Computed values

DFT-LDA predicts that PbSn3Te2Se2 [Cmmm] has a calculated band gap of 0.0 eV.
r2SCAN meta-GGA predicts that RhPt2Sn4 [C2/m] has a density of states within about 0.4 eV of the Fermi level of 0.341 states/eV per atom.
HSE06 hybrid DFT predicts that Sr2Ga2Al [C2/m] has a density of states within about 0.2 eV of the Fermi level of 0.412 states/eV per atom.
r2SCAN+D4 predicts that a neutral Li vacancy (site 3 of 3) in Li3LaAt6 [C2] (30-atom cell) has a calculated widest gap near the Fermi level of 3.007 eV and a calculated gap between filled and empty levels of 0.000 eV.
GGA-PBEsol gives Ag2Ga2GeO6 [C2/m] an energy of formation of -1.4 eV/atom.
r2SCAN meta-GGA gives a Sc_Ti center (14-fold site) in Ti10Sn7 [P-31m] (substitution level 1/20) a density of states within about 0.4 eV of the Fermi level of 0.832 states/eV per atom.
WC gives the (100) face of TaRh [Pmma] (13.6-Å-thick slab) a density of states within about 0.2 eV of the Fermi level of 0.655 states/eV per atom.
GGA-PBEsol predicts that the (110) surface of Mn3Fe4 [C2/m] (7.6 Å film) has a net moment of 1.6 μB/atom.